First-principles data

1. CsKSn2O3 in R-3m, (0001) surface: band alignment (HSE06, as a correction to r2SCAN+rVV10) (remark: the crystal distorts in a learned potential) HSE06 driving force for photocatalytic H₂ evolution at pH 7 3.03 eV, OER driving force of photogenerated holes at pH 7 from HSE06 -2.61 eV, limiting overpotential available for splitting neutral water on the most stable crystal face at the HSE06 level -2.61 eV
2. zinc-blende gallium nitride (110): band alignment (HSE06, as a correction to r2SCAN+rVV10) HSE06 driving force for photocatalytic H₂ evolution at pH 7 0.56 eV, OER driving force of photogenerated holes at pH 7 from HSE06 1.26 eV, limiting overpotential available for splitting neutral water on the most stable crystal face at the HSE06 level 0.56 eV
3. MgKP (100) in P4/nmm, against: water: band alignment (HSE06, as a correction to r2SCAN+rVV10) (remark: about 0.5 eV more on a face of like energy) HSE06 driving force for photocatalytic H₂ evolution at pH 7 2.95 eV
4. Sb2Te3 in Pnma, (100) surface: band alignment (HSE06, as a correction to r2SCAN+rVV10) HSE06 driving force for photocatalytic H₂ evolution at pH 7 -0.02 eV, OER driving force of photogenerated holes at pH 7 from HSE06 -0.58 eV, limiting overpotential available for splitting neutral water on the most stable crystal face at the HSE06 level -0.58 eV
5. SiAs in P63/mmc, (0001) surface, against: water: band alignment (HSE06, as a correction to r2SCAN+rVV10) HSE06 driving force for photocatalytic H₂ evolution at pH 7 -0.06 eV, OER driving force of photogenerated holes at pH 7 from HSE06 -0.21 eV, limiting overpotential available for splitting neutral water on the most stable crystal face at the HSE06 level -0.21 eV
6. In₂Li₂SiSe₆ (010) in Cc: band alignment (HSE06, as a correction to r2SCAN+rVV10) HSE06 driving force for photocatalytic H₂ evolution at pH 7 -0.32 eV, OER driving force of photogenerated holes at pH 7 from HSE06 1.53 eV, limiting overpotential available for splitting neutral water on the most stable crystal face at the HSE06 level -0.32 eV
7. As₂Te₂S (0001) in R3̄m, against: water: band alignment (HSE06, as a correction to r2SCAN) HSE06 driving force for photocatalytic H₂ evolution at pH 7 -0.02 eV, OER driving force of photogenerated holes at pH 7 from HSE06 -0.16 eV, lower of the HSE06 driving forces for hydrogen and oxygen evolution at pH 7 -0.16 eV
8. Sr5Nb4O15 in P-3c1, (0001) surface: band alignment (HSE06, as a correction to r2SCAN+rVV10) HSE06 driving force for photocatalytic H₂ evolution at pH 7 2.03 eV, OER driving force of photogenerated holes at pH 7 from HSE06 1.13 eV, limiting overpotential available for splitting neutral water on the most stable crystal face at the HSE06 level 1.13 eV
9. ordered MoTe₁.₅Se₀.₅ (0001) in P3m1: band alignment (HSE06, as a correction to r2SCAN+rVV10) HSE06 driving force for photocatalytic H₂ evolution at pH 7 0.26 eV, OER driving force of photogenerated holes at pH 7 from HSE06 -0.72 eV, limiting overpotential available for splitting neutral water on the most stable crystal face at the HSE06 level -0.72 eV
10. palladium phosphide sulfide (100) in Pbcn: band alignment (HSE06, as a correction to r2SCAN+rVV10) HSE06 driving force for photocatalytic H₂ evolution at pH 7 -0.26 eV, OER driving force of photogenerated holes at pH 7 from HSE06 0.79 eV, limiting overpotential available for splitting neutral water on the most stable crystal face at the HSE06 level -0.26 eV